Relaxed structures from a DFT study of Ga on Al's site at the Sb core of the 30° Shockley partial in AlSb (F-43m)

They can include metastable forms and reference structures, such as a clean host or a free molecule. Learned potentials proposed many of the starting structures, and made any amorphous part.

The defect in the dipole's cell (Al287GaSb288, charge -2), relaxed in r2SCAN:
576
Lattice="23.3494 -21.4254 1.0394 22.1577 21.4254 -0.9375 0 0 17.4789" pbc="T T T"
Sb 13.611 10.241 -0.406
Al 16.151 11.125 -0.267
Al 31.3 11.176 -0.319
Sb 18.724 6.677 -0.218
Sb 26.313 6.678 -0.179
Al 21.252 7.563 -0.179
Al 28.827 7.572 -0.235
Sb 21.232 10.239 -0.191
Sb 28.797 10.245 -0.235
Al 23.758 11.132 -0.183
Sb 16.183 13.809 -0.236
Al 18.723 14.696 -0.156
Al 26.293 14.71 -0.169
Al 26.383 4.004 -0.121
Sb 23.771 13.808 -0.141
Sb 18.792 17.373 -0.062
Sb 26.341 17.384 -0.084
Al 21.333 18.281 -0.035
Sb 13.997 -0.462 0.098
Al 16.48 0.43 0.067
Al 29.269 -3.116 0.249
Al 14.09 -3.128 0.297
Sb 34.464 -3.909 0.413
Al 34.445 -6.615 0.519
Al 11.664 -6.721 0.554
Sb 11.623 -4.076 0.578
Sb 9.142 -7.595 0.661
Al 6.704 -3.117 0.787
Al 37.025 -3.066 0.91
Sb 6.836 -0.437 0.93
Al 4.359 0.459 1.058
Sb 44.886 -0.463 1.163
Al 42.392 0.447 1.231
Sb 4.616 3.134 1.321
Sb 37.19 -0.405 1.368
Al 7.183 4.008 1.384
Sb 7.239 6.693 1.485
Al 37.577 4.082 1.617
Sb 37.619 6.743 1.657
Al 9.793 7.54 1.682
Sb 12.385 3.005 1.795
Sb 35.069 3.262 1.81
Al 32.585 7.63 1.807
Sb 32.569 10.288 1.835
Al 12.343 11.167 1.753
Al 14.914 3.948 1.938
Sb 14.893 6.644 1.859
Sb 30.093 6.685 1.939
Sb 17.423 10.232 1.931
Al 30.156 4.009 2.003
Sb 22.527 6.675 2.013
Al 17.426 7.548 1.952
Al 25.047 7.564 2.006
Sb 25.018 10.238 1.998
Al 19.957 11.123 1.99
Al 27.537 11.133 1.959
Sb 19.979 13.802 2.031
Sb 27.537 13.803 2.001
Sb 32.739 -0.451 2.117
Sb 20.075 3.113 2.057
Sb 27.652 3.111 2.066
Al 22.593 4 2.074
Al 22.509 14.7 2.051
Sb 22.565 17.376 2.143
Al 25.094 18.288 2.12
Sb 25.304 -0.457 2.212
Al 12.546 0.324 2.233
Al 20.253 0.442 2.219
Al 27.812 0.438 2.176
Sb 17.764 -0.458 2.256
Sb 20.397 -18.297 2.396
Al 22.92 -17.393 2.358
Sb 22.992 -14.716 2.44
Al 25.522 -13.825 2.448
Al 22.989 -6.687 2.445
Sb 22.929 -4.014 2.368
Al 17.865 -3.129 2.393
Al 25.448 -3.128 2.375
Al 17.972 -13.803 2.506
Sb 17.977 -11.134 2.532
Sb 25.547 -11.146 2.479
Al 28.081 -10.262 2.525
Al 20.494 -10.247 2.483
Sb 20.471 -7.575 2.462
Sb 28.073 -7.582 2.496
Al 15.423 -6.696 2.544
Sb 15.366 -4.03 2.477
Sb 30.564 -4.01 2.476
Al 33.09 -3.075 2.529
Al 30.606 -6.689 2.576
Al 35.052 0.723 2.618
Sb 33.166 -11.183 2.679
Al 12.939 -10.282 2.667
Sb 12.929 -7.629 2.7
Sb 35.716 -7.558 2.736
Al 10.411 -3.119 2.813
Al 7.891 -6.713 2.865
Sb 7.913 -4.056 2.943
Al 38.265 -6.703 2.978
Sb 38.324 -4.023 3.07
Al 8.131 0.429 3.142
Al 40.887 -3.145 3.17
Sb 3.077 -0.453 3.22
Al 0.587 0.455 3.286
Sb 41.144 -0.474 3.398
Al 38.649 0.4 3.505
Sb 10.48 -0.598 3.614
Sb 8.45 3.091 3.572
Sb 38.798 3.101 3.752
Al 11.043 3.883 3.907
Sb 11.064 6.598 3.897
Al 36.367 7.616 3.862
Al 33.866 4.185 4.006
Sb 33.827 6.823 3.998
Al 13.596 7.535 4.015
Sb 13.608 10.237 3.963
Al 31.309 11.144 4.045
Al 28.83 7.571 4.13
Sb 28.797 10.24 4.131
Al 16.146 11.128 4.103
Sb 16.172 13.815 4.137
Sb 16.257 3.089 4.157
Sb 31.424 3.11 4.175
Al 18.778 3.994 4.221
Al 26.382 4 4.245
Sb 18.721 6.671 4.15
Sb 26.317 6.673 4.188
Al 21.249 7.559 4.19
Sb 21.229 10.235 4.176
Al 23.754 11.128 4.186
Sb 23.765 13.803 4.226
Al 18.713 14.696 4.218
Al 26.287 14.703 4.197
Al 31.519 0.414 4.327
Sb 23.873 3.109 4.268
Sb 18.771 17.374 4.32
Sb 26.33 17.378 4.283
Al 21.31 18.281 4.34
Sb 14.011 -0.481 4.448
Sb 21.541 -0.454 4.406
Sb 29.021 -0.459 4.407
Al 16.492 0.422 4.43
Al 24.04 0.438 4.389
Sb 24.16 -18.291 4.538
Al 26.702 -17.389 4.547
Al 21.657 -3.125 4.544
Al 19.143 -17.4 4.598
Sb 26.78 -14.71 4.636
Al 21.732 -13.823 4.633
Sb 24.259 -7.58 4.639
Sb 19.15 -4.02 4.576
Sb 26.73 -4.022 4.583
Al 29.255 -3.121 4.626
Sb 19.212 -14.72 4.674
Al 29.324 -13.829 4.702
Sb 21.75 -11.146 4.665
Sb 29.358 -11.142 4.724
Al 16.72 -10.251 4.73
Al 24.275 -10.256 4.661
Sb 16.699 -7.586 4.715
Al 19.208 -6.69 4.65
Al 26.787 -6.697 4.666
Al 14.114 -3.144 4.675
Sb 14.214 -11.157 4.828
Al 31.901 -10.257 4.84
Sb 31.916 -7.559 4.785
Sb 34.482 -3.907 4.778
Al 11.677 -6.78 4.915
Al 34.45 -6.615 4.885
Sb 11.654 -4.138 4.93
Sb 9.145 -7.623 5.023
Al 6.69 -3.128 5.148
Al 35.111 0.722 5.233
Al 37.065 -3.099 5.258
Sb 6.794 -0.442 5.297
Al 4.324 0.467 5.424
Sb 44.818 -0.46 5.557
Al 42.321 0.447 5.637
Sb 37.423 -0.472 5.716
Sb 4.609 3.138 5.69
Al 7.179 4.005 5.747
Sb 7.236 6.689 5.856
Al 37.603 4.084 5.957
Sb 37.627 6.743 6.027
Al 9.793 7.535 6.047
Sb 35.112 3.238 6.135
Al 12.341 11.166 6.121
Sb 12.387 3.011 6.163
Sb 14.891 6.642 6.226
Al 32.579 7.633 6.212
Sb 32.568 10.286 6.222
Al 14.926 3.948 6.302
Al 30.146 4.011 6.342
Sb 30.087 6.685 6.31
Al 17.427 7.545 6.319
Sb 17.422 10.228 6.297
Al 27.532 11.117 6.327
Sb 20.081 3.112 6.423
Sb 27.643 3.11 6.437
Al 22.598 3.999 6.443
Sb 22.527 6.672 6.38
Al 25.047 7.558 6.372
Sb 25.013 10.23 6.366
Al 19.956 11.118 6.359
Sb 19.978 13.796 6.397
Sb 27.521 13.784 6.368
Al 22.506 14.694 6.418
Sb 32.957 -0.39 6.471
Sb 22.558 17.37 6.507
Al 25.081 18.284 6.483
Sb 17.802 -0.464 6.603
Sb 25.276 -0.461 6.605
Al 12.656 0.355 6.608
Al 20.283 0.443 6.58
Al 27.772 0.437 6.578
Al 22.904 -17.39 6.732
Sb 22.926 -4.017 6.745
Al 25.444 -3.131 6.75
Sb 20.378 -18.297 6.772
Sb 22.985 -14.713 6.813
Al 25.515 -13.818 6.821
Sb 20.471 -7.576 6.84
Al 22.989 -6.69 6.819
Sb 15.398 -4.05 6.839
Sb 30.588 -3.988 6.84
Al 17.89 -3.134 6.76
Al 17.978 -13.802 6.874
Sb 17.979 -11.133 6.908
Sb 25.546 -11.139 6.85
Al 28.082 -10.253 6.898
Al 20.495 -10.247 6.856
Sb 28.081 -7.571 6.866
Al 15.439 -6.716 6.911
Al 30.617 -6.672 6.943
Al 33.12 -3.041 6.886
Sb 33.165 -11.188 7.048
Al 12.95 -10.32 7.036
Sb 12.955 -7.677 7.054
Sb 35.71 -7.558 7.108
Al 7.877 -6.754 7.224
Al 10.404 -3.314 7.156
Sb 7.872 -4.098 7.306
Al 38.257 -6.7 7.358
Sb 38.303 -4.017 7.467
Al 7.979 0.463 7.529
Al 40.864 -3.135 7.554
Sb 3.054 -0.457 7.577
Al 0.578 0.46 7.642
Sb 10.367 -0.681 7.654
Sb 41.049 -0.457 7.82
Sb 8.457 3.095 7.944
Al 38.546 0.476 7.964
Sb 38.779 3.151 8.14
Al 36.368 7.605 8.24
Al 11.062 3.89 8.286
Sb 11.063 6.602 8.266
Sb 13.608 10.239 8.33
Al 33.864 4.061 8.351
Sb 33.852 6.73 8.36
Al 13.599 7.538 8.382
Al 31.298 11.152 8.416
Sb 16.269 3.101 8.523
Sb 31.388 3.136 8.535
Sb 18.726 6.677 8.518
Al 28.825 7.562 8.504
Sb 21.229 10.236 8.547
Sb 28.793 10.232 8.502
Al 16.149 11.123 8.471
Sb 16.18 13.807 8.503
Al 31.604 0.474 8.616
Sb 23.872 3.108 8.642
Al 18.79 4.001 8.587
Al 26.383 4.001 8.618
Sb 26.31 6.673 8.56
Al 21.253 7.561 8.559
Al 23.754 11.126 8.556
Sb 23.759 13.8 8.596
Al 18.719 14.693 8.584
Al 26.28 14.695 8.565
Sb 26.308 17.369 8.648
Sb 29.097 -0.449 8.744
Sb 18.784 17.37 8.679
Al 21.322 18.279 8.71
Sb 14.085 -0.488 8.773
Sb 21.515 -0.454 8.797
Al 16.547 0.437 8.764
Al 24.015 0.436 8.777
Sb 24.159 -18.288 8.905
Al 26.699 -17.384 8.917
Al 21.652 -3.126 8.921
Al 19.14 -17.392 8.978
Sb 19.21 -14.714 9.049
Sb 26.778 -14.706 9.005
Al 21.73 -13.82 9.008
Sb 21.753 -11.143 9.038
Al 24.277 -10.253 9.034
Sb 24.265 -7.576 9.011
Al 19.203 -6.691 9.027
Al 26.793 -6.689 9.036
Sb 19.145 -4.02 8.959
Sb 26.74 -4.013 8.953
Al 14.141 -3.161 9.022
Al 29.268 -3.116 8.989
Al 29.324 -13.833 9.074
Sb 29.357 -11.146 9.095
Al 16.713 -10.258 9.106
Sb 16.693 -7.589 9.098
Sb 14.203 -11.159 9.221
Al 31.899 -10.259 9.208
Sb 31.911 -7.561 9.155
Sb 34.464 -3.909 9.153
Al 11.694 -6.854 9.256
Al 34.444 -6.615 9.258
Sb 11.709 -4.227 9.257
Sb 9.141 -7.622 9.389
Al 6.662 -3.147 9.513
Al 37.025 -3.065 9.65
Sb 6.704 -0.455 9.675
Al 4.252 0.479 9.792
Sb 44.859 -0.465 9.924
Al 42.373 0.448 9.982
Sb 37.193 -0.405 10.11
Sb 4.607 3.14 10.059
Al 7.187 3.994 10.131
Sb 7.238 6.681 10.228
Al 37.577 4.082 10.365
Sb 37.62 6.743 10.413
Al 9.793 7.536 10.42
Sb 12.435 3.058 10.535
Al 32.586 7.63 10.549
Al 12.343 11.165 10.491
Sb 35.069 3.263 10.552
Sb 14.907 6.673 10.594
Sb 32.569 10.288 10.579
Sb 10.414 -0.671 10.654
Al 14.96 3.989 10.672
Al 30.157 4.009 10.744
Sb 30.094 6.685 10.681
Al 17.441 7.561 10.69
Al 25.046 7.561 10.745
Sb 17.428 10.242 10.67
Sb 25.016 10.234 10.737
Al 19.962 11.128 10.73
Al 27.535 11.125 10.696
Sb 27.529 13.794 10.733
Sb 20.074 3.113 10.796
Sb 27.651 3.111 10.808
Al 22.593 3.999 10.814
Sb 22.526 6.673 10.752
Sb 19.98 13.805 10.771
Al 22.51 14.699 10.793
Sb 32.741 -0.45 10.858
Al 12.81 0.416 10.913
Al 27.813 0.439 10.921
Sb 22.563 17.375 10.884
Al 25.092 18.283 10.862
Sb 17.74 -0.453 11.003
Sb 25.305 -0.456 10.962
Al 20.239 0.443 10.966
Sb 20.39 -18.297 11.139
Al 22.911 -17.389 11.103
Sb 22.931 -4.014 11.117
Al 17.873 -3.125 11.136
Al 25.45 -3.127 11.119
Sb 22.987 -14.713 11.183
Al 25.517 -13.821 11.194
Sb 25.545 -11.143 11.222
Al 20.494 -10.247 11.228
Sb 20.473 -7.575 11.212
Sb 28.072 -7.58 11.237
Al 22.991 -6.687 11.19
Sb 15.376 -4.032 11.225
Sb 30.564 -4.01 11.216
Al 17.973 -13.803 11.252
Sb 17.978 -11.134 11.282
Al 28.079 -10.258 11.268
Al 15.423 -6.701 11.286
Al 30.606 -6.688 11.316
Al 33.09 -3.075 11.269
Sb 33.165 -11.187 11.416
Al 12.939 -10.279 11.424
Al 10.412 -3.255 11.373
Al 35.055 0.723 11.359
Sb 12.925 -7.622 11.466
Sb 35.715 -7.559 11.475
Al 7.885 -6.74 11.591
Al 38.264 -6.704 11.718
Sb 7.896 -4.081 11.652
Al 8.179 0.435 11.748
Sb 38.323 -4.024 11.811
Al 40.886 -3.147 11.915
Sb 3.064 -0.459 11.98
Al 0.578 0.456 12.041
Sb 41.141 -0.477 12.152
Al 38.647 0.397 12.253
Sb 8.506 3.072 12.3
Sb 38.799 3.097 12.497
Sb 11.073 6.613 12.635
Al 36.362 7.633 12.614
Al 11.088 3.904 12.664
Al 33.867 4.189 12.748
Sb 33.827 6.828 12.742
Sb 13.612 10.245 12.702
Al 13.607 7.546 12.757
Al 16.151 11.134 12.844
Al 31.312 11.16 12.785
Sb 16.256 3.111 12.901
Sb 31.425 3.113 12.916
Sb 18.724 6.676 12.891
Sb 26.318 6.677 12.928
Al 21.252 7.561 12.93
Al 28.832 7.579 12.871
Sb 21.233 10.238 12.917
Sb 28.8 10.25 12.872
Al 23.759 11.131 12.926
Sb 16.176 13.819 12.878
Al 26.298 14.706 12.937
Sb 23.87 3.111 13.01
Al 18.784 3.999 12.962
Al 26.381 4.002 12.986
Sb 23.774 13.807 12.965
Al 18.718 14.699 12.96
Sb 26.351 17.381 13.016
Sb 29.024 -0.457 13.148
Al 24.027 0.439 13.133
Al 31.522 0.416 13.067
Sb 18.778 17.376 13.062
Al 21.319 18.281 13.086
Sb 13.917 -0.466 13.205
Sb 21.521 -0.451 13.155
Al 16.422 0.442 13.154
Sb 24.161 -18.29 13.277
Al 19.141 -17.4 13.343
Al 26.704 -17.391 13.293
Sb 19.141 -4.013 13.327
Sb 26.732 -4.021 13.326
Al 21.65 -3.122 13.289
Sb 19.213 -14.721 13.418
Sb 26.781 -14.711 13.378
Al 21.732 -13.824 13.378
Al 29.325 -13.831 13.444
Sb 21.752 -11.146 13.408
Al 24.276 -10.256 13.404
Sb 24.261 -7.58 13.382
Al 19.201 -6.684 13.395
Al 26.789 -6.695 13.408
Al 14.085 -3.134 13.394
Al 29.257 -3.121 13.367
Sb 29.359 -11.145 13.463
Al 16.716 -10.242 13.475
Sb 16.69 -7.575 13.466
Sb 31.916 -7.56 13.524
Sb 34.481 -3.909 13.518
Sb 14.205 -11.134 13.592
Al 31.902 -10.259 13.579
Al 11.635 -6.662 13.631
Al 34.451 -6.616 13.625
Sb 11.58 -3.983 13.653
Sb 9.14 -7.601 13.763
Al 6.722 -3.14 13.886
Al 37.064 -3.102 14
Sb 6.947 -0.463 13.973
Al 35.11 0.722 13.974
Al 4.438 0.45 14.114
Sb 44.83 -0.462 14.315
Al 42.33 0.446 14.387
Sb 4.638 3.126 14.417
Sb 37.419 -0.475 14.461
Al 7.206 3.988 14.487
Sb 7.249 6.678 14.585
Al 37.602 4.084 14.697
Sb 37.628 6.744 14.767
Al 9.798 7.539 14.79
Sb 12.407 3.046 14.919
Sb 35.112 3.239 14.875
Al 12.343 11.167 14.863
Sb 14.901 6.664 14.97
Al 32.58 7.649 14.953
Sb 17.429 10.239 15.037
Sb 32.565 10.307 14.965
Al 14.935 3.975 15.054
Al 30.147 4.019 15.081
Sb 22.528 6.675 15.122
Sb 30.089 6.695 15.05
Al 17.435 7.557 15.061
Al 25.048 7.564 15.113
Sb 25.02 10.239 15.107
Al 19.963 11.126 15.099
Al 27.539 11.135 15.069
Sb 19.989 13.803 15.138
Sb 27.539 13.805 15.111
Sb 32.958 -0.391 15.211
Sb 20.073 3.114 15.168
Sb 27.644 3.114 15.176
Al 22.593 3.999 15.185
Al 22.519 14.702 15.159
Sb 22.584 17.378 15.246
Al 25.116 18.291 15.225
Sb 25.275 -0.459 15.341
Sb 17.723 -0.448 15.346
Al 20.228 0.442 15.316
Al 27.772 0.44 15.316
Al 12.596 0.386 15.381
Sb 20.384 -18.298 15.512
Al 22.91 -17.394 15.475
Sb 22.925 -4.015 15.485
Al 17.854 -3.119 15.497
Al 25.443 -3.129 15.489
Sb 22.989 -14.716 15.554
Al 17.978 -13.799 15.615
Al 25.519 -13.821 15.564
Sb 17.979 -11.13 15.647
Sb 25.549 -11.141 15.59
Al 28.084 -10.253 15.637
Al 20.495 -10.245 15.596
Sb 20.47 -7.574 15.579
Sb 28.083 -7.572 15.605
Al 15.412 -6.685 15.65
Al 22.988 -6.688 15.559
Sb 15.353 -4.018 15.583
Sb 30.59 -3.989 15.58
Al 33.121 -3.041 15.626
Al 30.619 -6.673 15.683
Sb 33.167 -11.185 15.787
Al 12.926 -10.236 15.776
Sb 12.899 -7.568 15.797
Sb 35.712 -7.557 15.849
Ga 10.393 -3.098 15.922
Al 7.894 -6.712 15.972
Al 38.259 -6.7 16.099
Sb 7.918 -4.056 16.052
Sb 38.306 -4.017 16.207
Al 8.138 0.44 16.231
Al 40.867 -3.136 16.294
Sb 3.154 -0.451 16.297
Al 0.651 0.452 16.371
Sb 10.49 -0.576 16.592
Sb 41.05 -0.458 16.561
Al 38.547 0.475 16.704
Sb 8.463 3.096 16.687
Sb 38.782 3.149 16.877
Al 11.052 3.897 17.038
Sb 11.065 6.61 17.009
Al 36.362 7.621 16.967
Al 33.864 4.064 17.089
Sb 33.851 6.735 17.096
Al 13.598 7.541 17.129
Sb 16.259 3.099 17.272
Sb 31.388 3.138 17.273
Al 18.778 4 17.333
Al 31.604 0.475 17.353
Sb 23.871 3.11 17.381
Sb 21.502 -0.453 17.517
Sb 29.097 -0.449 17.48
Al 24.006 0.437 17.507
Sb 24.177 -18.293 17.639
Al 19.143 -17.393 17.716
Al 26.72 -17.399 17.651
Sb 26.788 -14.717 17.74
Al 21.733 -13.821 17.746
Sb 24.266 -7.577 17.748
Sb 19.13 -4.014 17.686
Sb 26.741 -4.014 17.69
Al 21.64 -3.124 17.655
Sb 19.212 -14.715 17.787
Al 29.332 -13.837 17.804
Sb 21.755 -11.144 17.775
Sb 29.36 -11.149 17.829
Al 24.279 -10.253 17.772
Al 16.708 -10.247 17.839
Sb 16.681 -7.579 17.825
Al 19.193 -6.685 17.759
Al 26.794 -6.69 17.774
Sb 14.194 -11.138 17.935
Al 31.901 -10.259 17.948
Sb 31.912 -7.561 17.895
